DFT results

Crystal & Case & Method & Remark & Result \\
\hline
the gas-phase abstraction SiH(CH3)3 + F → SiH(CH2)(CH3)2 + HF & - & PBE0-D3(BJ)//ωB97X-D3(BJ) & - & reaction enthalpy at 298 K -137.8 kJ/mol \\
gas-phase WO$_2$Cl$_2$ + CH$_3$CH(CH$_3$)OH ⟶ WO$_2$(CH$_3$CH(CH$_3$)O)Cl + HCl & - & ωB97M-V//ωB97X-D3(BJ) & this method missed its lab check on transition metals' reaction enthalpies & reaction enthalpy at 298 K -12.0 kJ/mol; Gibbs energy of reaction at 100 °C and 1 bar -1.3 kJ/mol; Gibbs energy of reaction at 200 °C and 1 bar 2.3 kJ/mol; Gibbs energy of reaction at 300 °C and 1 bar 5.8 kJ/mol; Gibbs energy of reaction at 400 °C and 1 bar 9.4 kJ/mol \\
gas-phase reaction Si(CH$_3$)$_2$(N(CH$_3$)$_2$)(OH) + H$_2$O → Si(CH$_3$)(N(CH$_3$)$_2$)(OH)$_2$ + CH$_4$ & - & r2SCAN-D4//ωB97X-D3(BJ) & - & reaction enthalpy at 298 K -120.2 kJ/mol \\
reaction of Pt(CH$_2$CHCH$_2$)$_2$ with HI to form Pt(CH$_2$CHCH$_2$)I and CH$_3$CHCH$_2$ in the gas phase & - & r2SCAN-D4//ωB97X-D3(BJ) & the same calculation in ωB97M-V missed its lab check on transition metals' reaction enthalpies & reaction enthalpy at 298 K -53.1 kJ/mol \\
the gas-phase insertion NiCl2 + SiCl2 → Ni(SiCl3)Cl & - & r2SCAN-D4//ωB97X-D3(BJ) & the same calculation in ωB97M-V missed its lab check on transition metals' reaction enthalpies; an atom bridges the metal and another atom in the product & reaction enthalpy at 298 K -168.0 kJ/mol \\
the gas-phase protolysis RhCl(CO)2 + CH3SH → Rh(CH3S)(CO)2 + HCl & - & PBE0-D3(BJ)//ωB97X-D3(BJ) & the same calculation in ωB97M-V missed its lab check on transition metals' reaction enthalpies & reaction enthalpy at 298 K 2.4 kJ/mol \\
the gas-phase protolysis Rh(hfac)(CO)2 + (CH3)2NNH2 → Rh(CH3N(CH3)NH)(CO)2 + Hhfac & Hhfac: hexafluoroacetylacetone (enol), hfac: hexafluoroacetylacetonate & PW6B95-D3(BJ)//ωB97X-D3(BJ) & the same calculation in ωB97M-V missed its lab check on transition metals' reaction enthalpies & reaction enthalpy at 298 K 68.2 kJ/mol \\
protonolysis reaction ReCl$_5$ + CH$_3$CH(CH$_3$)OH → Re(CH$_3$CH(CH$_3$)O)Cl$_4$ + HCl in the gas phase & - & PBE0-D3(BJ)//ωB97X-D3(BJ) & the same calculation in ωB97M-V missed its lab check on transition metals' reaction enthalpies; strong spin-orbit coupling is left out & reaction enthalpy at 298 K -32.1 kJ/mol \\
WBr4I + HI → WBr3I2 + HBr (gas-phase protonolysis) & - & PW6B95-D3(BJ)//ωB97X-D3(BJ) & the same calculation in ωB97M-V missed its lab check on transition metals' reaction enthalpies; strong spin-orbit coupling is left out & reaction enthalpy at 298 K 1.0 kJ/mol \\
gas-phase abstraction from ReCl$_5$ by SiCl$_3$ to form ReCl$_4$ and SiCl$_4$ & - & PBE0-D3(BJ)//ωB97X-D3(BJ) & the same calculation in ωB97M-V missed its lab check on transition metals' reaction enthalpies; strong spin-orbit coupling is left out & reaction enthalpy at 298 K -181.4 kJ/mol \\
gas-phase insertion reaction of SiF$_2$ with VOCl$_3$ giving VO(SiClF$_2$)Cl$_2$ & - & PBE0-D3(BJ)//ωB97X-D3(BJ) & the same calculation in ωB97M-V missed its lab check on transition metals' reaction enthalpies; a species has a lower, rearranged form & reaction enthalpy at 298 K -126.3 kJ/mol \\
the gas-phase insertion ZrCl4 + GeH2 → Zr(GeH2Cl)Cl3 & - & PBE0-D3(BJ)//ωB97X-D3(BJ) & the same calculation in ωB97M-V missed its lab check on transition metals' reaction enthalpies; the bond is only partly broken in the product & reaction enthalpy at 298 K -104.1 kJ/mol \\
gas-phase abstraction Rh(C2H4)2(acac) + F → Rh(CH3C(O)CHC(CH2)O)(C2H4)2 + HF & acac: acetylacetonate & PBE0-D3(BJ)//ωB97X-D3(BJ) & the same calculation in ωB97M-V missed its lab check on transition metals' reaction enthalpies & reaction enthalpy at 298 K -169.3 kJ/mol \\
Rh(C$_2$H$_4$)(acac) + PH$_3$ → RhH(C$_2$H$_4$)(acac)(PH$_2$) (gas phase, oxidative addition) & acac: acetylacetonate & ωB97M-V//ωB97X-D3(BJ) & this method missed its lab check on transition metals' reaction enthalpies; the bond is only partly broken in the product & reaction enthalpy at 298 K -113.0 kJ/mol; Gibbs energy of reaction at 100 °C and 1 bar -54.4 kJ/mol; Gibbs energy of reaction at 200 °C and 1 bar -38.6 kJ/mol; Gibbs energy of reaction at 300 °C and 1 bar -22.9 kJ/mol; Gibbs energy of reaction at 400 °C and 1 bar -7.4 kJ/mol \\
WBr5 + HCOOH → W(HCOO)Br4 + HBr (gas-phase protonolysis) & - & r2SCAN-D4//ωB97X-D3(BJ) (ωB97X-V for some structures) & the same calculation in ωB97M-V missed its lab check on transition metals' reaction enthalpies; strong spin-orbit coupling is left out & reaction enthalpy at 298 K -23.5 kJ/mol \\
gas-phase abstraction NbH3Cp2 + O → NbH2Cp2 + OH & - & PBE0-D3(BJ)//ωB97X-D3(BJ) & the same calculation in ωB97M-V missed its lab check on transition metals' reaction enthalpies & reaction enthalpy at 298 K -176.0 kJ/mol \\